Simulation summary

With LDA+U, we obtain for Mn2SrP2 (P-3m1) an average DOS within approximately ±0.2 eV of the Fermi level of 0.796 states/eV per atom, a spin polarization P close to the Fermi level of -2.67 % and a maximum local spin moment of 1.518 μ_B. With r²SCAN+rVV10, we obtain for Cu5SbTe2 (I4/mmm) an average DOS within approximately ±0.2 eV of the Fermi level of 0.344 states/eV per atom, a Hill-averaged shear modulus G_H of 21.76 GPa, a Hill Young's modulus E_H of 56.36 GPa, an elastic stiffness coefficient c11 of 95.22 GPa, an elastic stiffness coefficient c12 of 41.36 GPa and an elastic stiffness coefficient c13 of 30.21 GPa. Calculations on GaCuNiLa (R3m) (uniaxial strain ε = +1.5% along [1-100]) with r2SCAN meta-GGA yield an average DOS within approximately ±0.2 eV of the Fermi level of 0.665 states/eV per atom, an average v_F of 4.061 10⁵ m/s, a strain energy of 1.454 meV/atom and a uniaxial normal stress (compression negative) of 1.624 GPa. Calculations on Au3SF2 (Immm) (uniaxial strain ε = +2.4% along [100]) with r²SCAN+D3(BJ)-ATM yield an average DOS within approximately ±0.2 eV of the Fermi level of 0.218 states/eV per atom, a strain energy of 2.047 meV/atom and a uniaxial normal stress (compression negative) of 1.707 GPa. With WC, we obtain for Ti2Se (P63/mmc) (keeping the Hf2Se lattice) an average DOS within approximately ±0.2 eV of the Fermi level of 0.836 states/eV per atom. Calculations on Zr3TaC2N2 (R-3m) (+1.5% biaxial strain in the (0001) plane) with r2SCAN meta-GGA yield an average DOS within approximately ±0.2 eV of the Fermi level of 0.298 states/eV per atom, a strain energy of 8.680 meV/atom and an avg. in-plane stress (+ = tension) of 7.625 GPa. Calculations on TaTiW8 (P-1) with BEEF-vdW yield an average DOS within approximately ±0.2 eV of the Fermi level of 0.480 states/eV per atom. With PBEsol+SOC, we obtain for Al3CoRh2Ti3 (P-62m) an average DOS within approximately ±0.2 eV of the Fermi level of 0.626 states/eV per atom, a maximum local spin moment of 0.424 μ_B and a largest magnitude of the atomic orbital moment μ_L of 0.008 μ_B.